Calculated properties

bare (0001) surface of α-Al2O3, reaction HfCl4 → HfCl3* + Cl* (dissociative adsorption), 1.37 nm² supercell; transition-state theory on ωB97M-V//r2SCAN+rVV10 (remark: r2SCAN+rVV10 missed its lab check on barriers); log10(k/s⁻¹) from the adsorbed state at 100 °C 7.9; log10(k/s⁻¹) from the adsorbed state at 200 °C 8.9; log10(k/s⁻¹) from the adsorbed state at 300 °C 9.6; log10(k/s⁻¹) from the adsorbed state at 400 °C 10.1
OH-terminated amorphous SiO2 (4.1 OH nm⁻²), reaction Si(nBu)(OH)3 → C4H11O3Si* + H* (by O-H scission, opening one of the surface's Si-O bonds; Si(nBu)(OH)3 = butyltrihydroxysilane), 1.45 nm² surface unit cell, gas-phase pressure of 10 Pa; transition-state theory on r2SCAN+rVV10 (remark: this method missed its lab check on sticking probabilities; one patch of a glass that a learned potential made; the slab has a lower form); Arrhenius activation energy of the surface reaction starting from the adsorbed state at 250 °C 0.85 eV; log10 of the attempt frequency for reaction from the adsorbed state in s⁻¹ at 250 °C 13.4; log10 of the first-order rate constant for reaction of the adsorbed species, in s⁻¹, at 250 °C 5.2; log10 of the backward rate constant (s⁻¹) at 250 °C 1.2; log10 of the forward rate per site in s⁻¹ at 250 °C, ignoring the reverse reaction 1.6
the gas-phase dissociative electron attachment e⁻ + GeCl2I2 → GeCl2I⁻ + I; PBE0-D3(BJ)//ωB97X-D3(BJ) (remark: not checked against measurements); thermochemical onset at 0 K -1.30 eV
the gas-phase reaction SeH(iPr) → SeH + iPr; a collision-limit estimate on PBE0-D3(BJ) (remark: not checked against measurements); log10 k_∞ (s⁻¹), upper bound, 200 °C -9.2; log10 k_∞ (s⁻¹), upper bound, 300 °C -4.5; log10 k_∞ (s⁻¹), upper bound, 400 °C -1.2
Mg-doped zinc-blende ZnO (25% of cations replaced), unstressed, disorder represented by a single Zn36Mg12O48 quasirandom cell; r²SCAN (remark: not checked against measurements); relative energy (wurtzite phase = 0) 25.3 meV per formula unit
monoclinic HfO2 (P21/c), V_O-V_O associate, charge +1, spin 1/2, on the O site with 4 Hf at a mean 2.20 Å and the O site with 3 Hf at a mean 2.08 Å, about C1 symmetry, nucleus: Hf with 6 O at 2.03 to 2.22 Å, with the most spin; HSE06; spin-up minus spin-down electron count in the atom's Voronoi cell 0.227 electrons; l = 0 projected spin population in the atom's PAW sphere 0.004 electrons; local p-channel spin population (PAW-sphere projection) 0.007 electrons; d-projected spin magnetization within the atom's PAW sphere 0.090 electrons
Si(001)-supported HfO2/SiO2 containing Al dopants, Hf atom (bonded to 8 O at 2.07 to 2.50 Å; 4.8 Å into the amorphous HfO2 from the SiO2/HfO2 interface nearest the channel's lower face) in a stack; HSE06 (remark: one small model of the interface); q_IAO(Hf) in the ground state 1.58 e
Rh(cyclo[CCHCHCHCH]) adsorbed on Rh(111); optB88-vdW//rev-vdW-DF2 (remark: the same calculation in rev-vdW-DF2 missed its lab check); reaction energy of formation from solid rhodium, gaseous CH4 and gaseous H2 5.56 eV
low-density a-InGaZnO4 (ρ = 4.75 g/cm³), O atom (bonded to 1 In and 2 Ga at 1.85 to 2.20 Å), defect-free, melt-quenched sample 6; HSE06 on r2SCAN geometries (remark: such values missed their lab check; a learned potential made the glass); C_Q (e²qQ/h) of ¹⁷O 5.41 MHz
gaseous CoO, name: cobalt monoxide; ωB97M-V without VV10//ωB97X-D3(BJ) (remark: not checked against measurements); isotropic static electronic polarizability 6.81 Å3
gaseous ZrOCl2, name: dichlorooxozirconium; ωB97X-D3(BJ); zero-point energy 0.133 eV
otherwise H-covered Si(001)-2×1, with its top layer of Ge, band of the wag of H bonded to B and Ge (mixed with the rock of BH2 bonded to two Ge; twist of BH2 bonded to two Ge; one mode per cell) at the reacting site after the step B2H6(g) → BH3* + BH3(g) (at the two atoms of one dimer (bare Ge and bare Ge)), 2.4 nm² cell; PBEsol (remark: not checked against measurements; the product may have lower forms; rough, from few k-points); integrated IR absorption intensity per cell, summed over both in-plane polarisations 77 km/mol
amorphous In-Zn-O with In:Zn = 5:1, O atom (neighbours In at 2.10 Å (which has 5 O), In at 2.13 Å (5 O), In at 2.14 Å (5 O), Zn at 2.41 Å (5 O); 2.88 Å from the defect) at an O vacancy holding one H (charge +1; as H on metal; the missing O was bonded to 4 In; nearest metals In at 2.0 Å, In at 2.2 Å, In at 2.8 Å, In at 3.0 Å and In at 3.6 Å); r²SCAN (remark: such values missed their lab check; a learned potential made the glass); C_Q (e²qQ/h) of ¹⁷O 5.37 MHz; η_Q 0.54
reaction Ir(CH2CHCHCH2)(Cp)* + O* → Ir(cyclo[CCHCHCHCH])(CH2CHCHCH2)* + OH* on Ir(211); harmonic transition-state theory on RPBE//rev-vdW-DF2 (remark: the barrier may be far too high, as the path may not begin at the reactant's lowest pose); 200 °C forward rate constant per site at unit coverages, log10(k/s⁻¹) 2.3; 300 °C forward rate constant per site at unit coverages, log10(k/s⁻¹) 4.2; 400 °C forward rate constant per site at unit coverages, log10(k/s⁻¹) 5.5; 300 °C reverse rate constant per site at unit coverages, log10(k/s⁻¹) -11.4
amorphous Si3N4 with 4.3 NH2 and 4.3 NH per nm², reaction [C5H7O2]* + Mo(cht)(CO)3 → [C5H7O2]Mo(cht)(CO)2* + CO (Mo(cht)(CO)3 = tricarbonyl(cycloheptatriene)molybdenum) at a full inhibitor layer of acetylacetone (enol) (bound by Hacac + NH2* → C5H7O2* + NH3; 3.4 per nm²), 1.16 nm² cell; optB88-vdW//r2SCAN+rVV10 (remark: not checked against measurements; an unconfirmed saddle; its edge-sharing tetrahedra may be unusually reactive; one patch of a glass that a learned potential made; the slab has a lower form); apparent activation energy relative to the separated reactants 0.58 eV; barrier height measured from the adsorbed state 1.38 eV
Si-doped wurtzite GaN with Si on 12.5% of cation sites and charge-compensating vacancies on 4.17% of cation sites, unstressed, disorder represented by a single Ga40Si6N48 quasirandom cell; r2SCAN+rVV10; average AIM (Bader) charge of Ga 1.68 e; average AIM (Bader) charge of Si 3.14 e; average AIM (Bader) charge of N -1.79 e
gaseous RhF5, name: rhodium pentafluoride; ωB97M-V//ωB97X-D3(BJ); ΔE_el(triplet → quintet) 0.52 eV
the aqueous equilibrium [Co(H2O)6]³⁺ + H3SiO4⁻ ⇌ [Co(H3SiO4)(H2O)5]²⁺ + H2O, ligand, in any protonation state: silicate; DLPNO-CCSD(T)/CBS//B3LYP-D4 plus ωB97M-V/SMD solvation with no outer waters (remark: the same calculation in ωB97M-V/SMD missed its lab check; the method's mean absolute error on like measurements is 9.5 log units); log10 of the stability constant at 25 °C 22.2
*O3 → *O2 + *O over Ni(111); rev-vdW-DF2 (remark: this method missed its lab check; it probably has a faster way to split; no saddle, as the path falls straight to the products); barrier along the proposed path, relative to the gas-phase reactant -2.48 eV
the reaction Mo((CH3)3CN)2(C2H5)Cl* → Mo((CH3)3CN)2Cl* + C2H5* on Mo(110); harmonic transition-state theory on RPBE//rev-vdW-DF2 (remark: an earlier saddle may be higher); 300 °C reverse rate constant per site at unit coverages, log10(k/s⁻¹) 7.0
reaction MoF* + H* → Mo* + HF* on Mo/Si-terminated tetragonal MoSi2(110); r2SCAN+rVV10//rev-vdW-DF2 (remark: the same calculation in rev-vdW-DF2 missed its lab check; the saddle is only one stage's, and another may be higher; DFT didn't follow the whole path); activation barrier with respect to the separately adsorbed reactants 1.90 eV
aniline adsorbed on Ru(0001), with a full layer of H in fcc hollows, coverage 0.99 per nm², intact; r2SCAN+rVV10; net Bader charge of the adsorbate 0.12 e; work function change upon adsorption -0.26 eV
clean (111) surface of copper, hexafluoroacetylacetone (enol) adsorbed, surface cell area 0.88 nm²; r2SCAN+rVV10; change in the cell's dipole moment on adsorption (positive if its positive end points outward) -0.03 e Å; work function change ΔΦ on adsorption 0.10 eV; zero-point correction to the adsorption energy, ΔE_ZPE -0.07 eV; harmonic adsorption entropy at 250 °C and 1 bar -196 J/(mol K)
aq. HO2⁻ oxidation of SiH(OH)2-GeH3 (Si-Ge bond, cluster model for SiGe), stepwise oxidative pathway, 1 M etchant, 3 added explicit waters; ωB97M-V/SMD//B3LYP-D4 (remark: this method missed its lab check); E_el(reactant complex) − E_el(separated reactants) -76.4 kJ mol⁻¹; TS1 electronic energy relative to the free reactants (Si-O bond forms) -53.2 kJ mol⁻¹; electronic energy of the adduct intermediate relative to the separated reactants -71.3 kJ mol⁻¹; electronic energy of the second transition state relative to the separated reactants (Ge-O forms, Si-Ge breaks, O-O breaks and H transfer) -49.1 kJ/mol; electronic energy of the post-reaction complex with respect to the separated reactants -542.6 kJ mol⁻¹